r2SCAN+rVV10 run on methylated amorphous SiO2 (a model of SiOCH), with 2.8 Si-CH3 and 1.4 OH per nm², triethylaluminium adsorbed, 1.45 nm² cell (remark: not checked against measurements; one patch of a glass that a learned potential made; the slab may have a lower form) finished: adsorption energy of the intact molecule, negative when bound = -1.10 eV
rev-vdW-DF2//r2SCAN+rVV10 run on bare W(110), H2 adsorbed on a full inhibitor layer of acetylacetone (enol) (bound by Hacac → C5H7O2* + ½ H2; 2.7 per nm²), 1.48 nm² cell (remark: r2SCAN+rVV10 missed its lab check on layers' densities and losses) finished: adsorption energy of the intact molecule, negative when bound = -0.05 eV
rev-vdW-DF2//r2SCAN+rVV10 run on a-Si3N4 slab terminated by NH2 (4.3 nm⁻²) and NH (4.3 nm⁻²), bis(ethylcyclopentadienyl)ruthenium adsorbed on a full inhibitor layer of trichloro(propyl)silane (bound by Si(nPr)Cl3 + H* → SiC3H7Cl2* + HCl; 2.6 per nm²), 1.16 nm² supercell (remark: not checked against measurements; one patch of a glass that a learned potential made; the slab has a lower form) finished: adsorption energy of the intact molecule, negative when bound = -0.81 eV
rev-vdW-DF2//r2SCAN+rVV10 run on a-HfO2 with an OH site density of 6.7 sites/nm², tetrakis(tert-butoxo)hafnium adsorbed on a full inhibitor layer of aniline (bound by aniline + OH* → C6H6N* + H2O; 4.2 per nm²), 1.19 nm² supercell (remark: not checked against measurements; crowded by its periodic images; one patch of a glass that a learned potential made) finished: adsorption energy of the intact molecule, negative when bound = -0.88 eV
optB88-vdW//r2SCAN+rVV10 run on pristine Ru(0001), (cyclopentadienyl)tris(dimethylamido)hafnium adsorbed, 1.01 nm² supercell (remark: not checked against measurements; crowded by its periodic images) finished: adsorption energy of the intact molecule, negative when bound = -2.64 eV
rev-vdW-DF2//r2SCAN+rVV10 run on bare (100) face of TiN, dicarbonyl(methylcyclopentadienyl)(nitrosyl)molybdenum adsorbed on a full inhibitor layer of acetylacetone (enol) (bound by Hacac → C5H7O2* + ½ H2; 3.4 per nm²), 1.78 nm² supercell (remark: not checked against measurements; its electronic state is in doubt) finished: adsorption energy of the intact molecule, negative when bound = -0.45 eV
optB88-vdW//r2SCAN+rVV10 run on F-terminated amorphous Al2O3 (7.2 F nm⁻²), RuO4 adsorbed, 1.11 nm² supercell (remark: not checked against measurements; one patch of a glass that a learned potential made; the slab has a lower form) finished: adsorption energy of the intact molecule, negative when bound = -0.90 eV